Computed values

Within AMSET (on r²SCAN's bands), MgZnGe2As4 (P2221) (wavelength: 630, thickness: 500, diameter: 5, bias: 0, gap: HSE06, bands: semilocal) is found to have a mobility of electrons in the photodiode of 4930.3 cm²/(V s) and a mobility of holes in the photodiode of 390.0 cm²/(V s). Within AMSET (on HSE06's bands), RbNbS2 (rubidium niobium sulfide) (#194) (wavelength: 850, thickness: 1500, diameter: 20, bias: 2, gap: HSE06, bands: hse06) is found to have a mobility of electrons in the photodiode of 70.3 cm²/(V s) and a mobility of holes in the photodiode of 148.9 cm²/(V s). Within AMSET (on r²SCAN's bands), GeS (#166) (wavelength: 670, thickness: 2500, diameter: 30, bias: 5, gap: HSE06, bands: semilocal, shift: 0.5) (remark: with an input set by hand) is found to have a mobility of electrons in the photodiode of 133.0 cm²/(V s) and a mobility of holes in the photodiode of 67.3 cm²/(V s). Ruddlesden-Popper SnBa2O4 (wavelength: 248, thickness: 2000, diameter: 50, bias: 3, gap: HSE06, bands: semilocal, shift: 0.19) was studied in AMSET (on r²SCAN's bands) (remark: with an input set by hand), where its mobility of electrons in the photodiode equals 51.4 cm²/(V s) and its mobility of holes in the photodiode equals 3.7 cm²/(V s). Within AMSET (on r²SCAN's bands), MgInAlO4 (magnesium indium aluminum oxide) (#10) (wavelength: 213, thickness: 1000, diameter: 30, bias: 2, gap: HSE06, bands: semilocal) is found to have a mobility of electrons in the photodiode of 182.1 cm²/(V s) and a mobility of holes in the photodiode of 12.1 cm²/(V s). Within AMSET (on HSE06's bands), KZnInAs2 (potassium zinc indium arsenide) (#62) (wavelength: 940, thickness: 600, diameter: 5, bias: 1.2, gap: HSE06, bands: hse06) is found to have a mobility of electrons in the photodiode of 1132.1 cm²/(V s) and a mobility of holes in the photodiode of 110.8 cm²/(V s). SnGeS2 (#11) (wavelength: 670, thickness: 2500, diameter: 30, bias: 5, gap: HSE06, bands: semilocal) was studied in AMSET (on r²SCAN's bands), where its mobility of electrons in the photodiode equals 104.1 cm²/(V s) and its mobility of holes in the photodiode equals 49.5 cm²/(V s). Within AMSET (on r²SCAN's bands), ZrSnO4 (zirconium tin oxide) (#13) (wavelength: 193, thickness: 1200, diameter: 40, bias: 3, gap: HSE06, bands: semilocal) is found to have a mobility of electrons in the photodiode of 72.3 cm²/(V s) and a mobility of holes in the photodiode of 3.3 cm²/(V s). In2Al3BiSb4 (indium aluminum bismuth antimonide) (#160) (wavelength: 940, thickness: 800, diameter: 10, bias: 2.8, gap: HSE06, bands: hse06) was studied in AMSET (on HSE06's bands), where its mobility of electrons in the photodiode equals 4815.3 cm²/(V s) and its mobility of holes in the photodiode equals 1298.3 cm²/(V s). LuYGaSbO7 (C2/c) (wavelength: 248, thickness: 2000, diameter: 50, bias: 3, gap: HSE06, bands: semilocal, hole mobility: 2.5) was studied in AMSET (on r²SCAN's bands) (remark: with an input set by hand), where its mobility of electrons in the photodiode equals 80.5 cm²/(V s). Ga4As2S3 (Cmc21) (wavelength: 266, thickness: 1200, diameter: 40, bias: 3, gap: HSE06, bands: semilocal) was studied in AMSET (on r²SCAN's bands), where its mobility of electrons in the photodiode equals 397.4 cm²/(V s) and its mobility of holes in the photodiode equals 27.7 cm²/(V s). Within a device simulation on DFT inputs, SnGe2N4 (R-3m) (wavelength: 355, thickness: 2000, diameter: 50, bias: 3, gap: HSE06, bands: semilocal, electron mobility: 294) (remark: with an input set by hand) is found to have a mobility of electrons in the photodiode of 294.0 cm²/(V s). PdSiS3 (#12) was studied in AMSET (on r²SCAN's bands), where its mobility of electrons in the photodiode equals 298.8 cm²/(V s) and its mobility of holes in the photodiode equals 27.3 cm²/(V s). Within AMSET (on r²SCAN's bands), Lu3InO6 (lutetium indium oxide) (#206) (wavelength: 193, thickness: 1200, diameter: 40, bias: 3, gap: HSE06, bands: semilocal) is found to have a mobility of electrons in the photodiode of 172.3 cm²/(V s) and a mobility of holes in the photodiode of 11.1 cm²/(V s). Within AMSET (on r²SCAN's bands), Ga2MgTe2Se2 (#5) (wavelength: 430, thickness: 400, diameter: 20, bias: 0.8, gap: HSE06, bands: semilocal) is found to have a mobility of electrons in the photodiode of 142.0 cm²/(V s) and a mobility of holes in the photodiode of 64.7 cm²/(V s). Within AMSET (on HSE06's bands), BiInSe3 (bismuth indium selenide) (#160) is found to have a mobility of electrons in the photodiode of 63.6 cm²/(V s) and a mobility of holes in the photodiode of 45.3 cm²/(V s). Within AMSET (on r²SCAN's bands), Ca2In2O5 (Cmcm) (wavelength: 248, thickness: 2000, diameter: 80, bias: 5, gap: HSE06, bands: semilocal) is found to have a mobility of electrons in the photodiode of 88.8 cm²/(V s) and a mobility of holes in the photodiode of 3.0 cm²/(V s). Within AMSET (on r²SCAN's bands), ZnHg4As2Br4 (#82) (wavelength: 355, thickness: 2000, diameter: 80, bias: 5, gap: HSE06, bands: semilocal) (remark: without piezoelectric scattering) is found to have a mobility of electrons in the photodiode of 35.0 cm²/(V s) and a mobility of holes in the photodiode of 0.4 cm²/(V s). Within AMSET (on r²SCAN's bands), cubic Sn2K2O3 (wavelength: 580, thickness: 600, diameter: 10, bias: 0.5, gap: HSE06, bands: semilocal) is found to have a mobility of electrons in the photodiode of 34.8 cm²/(V s) and a mobility of holes in the photodiode of 208.4 cm²/(V s). Within AMSET (on HSE06's bands), HgGeSe3 (P2221) (wavelength: 980, thickness: 1500, diameter: 20, bias: 2, gap: HSE06, bands: hse06, shift: -0.5) (remark: with an input set by hand) is found to have a mobility of electrons in the photodiode of 118.2 cm²/(V s) and a mobility of holes in the photodiode of 7.9 cm²/(V s). stibnite Sb2S3 (#62) was studied in AMSET (on r²SCAN's bands), where its mobility of electrons in the photodiode equals 30.7 cm²/(V s) and its mobility of holes in the photodiode equals 10.7 cm²/(V s). Sr3SnS4 (R3m) (wavelength: 580, thickness: 500, diameter: 5, bias: 0, gap: HSE06, bands: semilocal) was studied in AMSET (on r²SCAN's bands), where its mobility of electrons in the photodiode equals 70.5 cm²/(V s) and its mobility of holes in the photodiode equals 106.5 cm²/(V s). Within AMSET (on r²SCAN's bands), Rb2Sn2O3 (rubidium tin oxide) (#166) (wavelength: 580, thickness: 600, diameter: 10, bias: 0.5, gap: G0W0, bands: semilocal) is found to have a mobility of electrons in the photodiode of 54.7 cm²/(V s) and a mobility of holes in the photodiode of 101.7 cm²/(V s). AlSiCN (Pmn21) (wavelength: 248, thickness: 2000, diameter: 50, bias: 3, gap: HSE06, bands: semilocal) was studied in AMSET (on r²SCAN's bands), where its mobility of electrons in the photodiode equals 964.2 cm²/(V s) and its mobility of holes in the photodiode equals 314.3 cm²/(V s). Within AMSET (on r²SCAN's bands), LaSbO4 (P21/c) (wavelength: 213, thickness: 1200, diameter: 40, bias: 3, gap: HSE06, bands: semilocal) is found to have a mobility of electrons in the photodiode of 31.4 cm²/(V s) and a mobility of holes in the photodiode of 1.9 cm²/(V s). SnCa4Sr2GeS8 (#8) (wavelength: 580, thickness: 500, diameter: 5, bias: 0, gap: HSE06, bands: semilocal) was studied in AMSET (on r²SCAN's bands), where its mobility of electrons in the photodiode equals 58.8 cm²/(V s) and its mobility of holes in the photodiode equals 148.3 cm²/(V s). Within AMSET (on r²SCAN's bands), PdPt2P6 (P21/c) (wavelength: 630, thickness: 600, diameter: 10, bias: 0.5, gap: HSE06, bands: semilocal) is found to have a mobility of electrons in the photodiode of 1345.7 cm²/(V s) and a mobility of holes in the photodiode of 1796.8 cm²/(V s). Within AMSET (on r²SCAN's bands), AlTlMgGeAs4 (#82) (wavelength: 630, thickness: 600, diameter: 10, bias: 0.5, gap: HSE06, bands: semilocal) is found to have a mobility of electrons in the photodiode of 1870.8 cm²/(V s) and a mobility of holes in the photodiode of 98.3 cm²/(V s). Within AMSET (on HSE06's bands), Zn4Ga5Al3O16 (zinc gallium aluminum oxide) (#166) (wavelength: 213, thickness: 1000, diameter: 30, bias: 2, gap: HSE06, bands: hse06) is found to have a mobility of electrons in the photodiode of 267.3 cm²/(V s) and a mobility of holes in the photodiode of 21.1 cm²/(V s). IrBeSbTe2 (#29) (wavelength: 430, thickness: 500, diameter: 20, bias: 1.2, gap: HSE06, bands: semilocal) was studied in AMSET (on r²SCAN's bands), where its mobility of electrons in the photodiode equals 74.1 cm²/(V s) and its mobility of holes in the photodiode equals 50.7 cm²/(V s). cubic ZrBaO3 (#221) (wavelength: 193, thickness: 2000, diameter: 80, bias: 5, gap: HSE06, bands: semilocal) was studied in AMSET (on r²SCAN's bands), where its mobility of electrons in the photodiode equals 44.8 cm²/(V s) and its mobility of holes in the photodiode equals 6.9 cm²/(V s). Within AMSET (on r²SCAN's bands), CdZnGe2AsP3 (P1) (wavelength: 670, thickness: 2000, diameter: 20, bias: 3, gap: HSE06, bands: semilocal) is found to have a mobility of electrons in the photodiode of 1395.9 cm²/(V s) and a mobility of holes in the photodiode of 342.3 cm²/(V s).